Computed values

1. diamond(100) slab with Cl surface coverage of 11.9 atoms per square nanometre, built from the bare (2×1) surface with symmetric dimers, surface unit cell of 1.01 nm²: r2SCAN+rVV10 (remark: from a provisional projection; r2SCAN+rVV10's magnetism here may be an artefact) average back-bond ICOHP to C before surface modification (bonds that stay intact, surface C that receives 1 added Cl) -12.84 eV, average back-bond ICOHP to C after surface modification (unbroken bonds, surface C with 1 added Cl) -9.99 eV
2. H-terminated 4H-SiC(000-1) (one H per top C) with 12.2 H per nm² replaced by Br, surface unit cell of 0.98 nm²: r2SCAN+rVV10 (remark: a rebuilt layer, which a real surface needn't reach; from a provisional projection; on the hexagonally stacked one of this polytype's two terraces) ⟨ICOHP⟩ of intact Si–C back bonds, before modification, surface Si sites taking up 1 added Br -7.27 eV, mean ICOHP per intact Si–C back bond in the modified surface, surface Si carrying 1 added Br -6.97 eV